Calculated properties

[r²SCAN] an extra O atom in amorphous Ta2N, mean over cells (remark: not checked against measurements; the glass itself settled at a site, which makes this unsure; a most stable site has a host atom moved to another place, and a lower one may have been missed; a cell of the glass isn't fully settled; a learned potential made the glass): zero-point correction to the solution energy at the most stable site (from triplet O2 gas) = 0.03 eV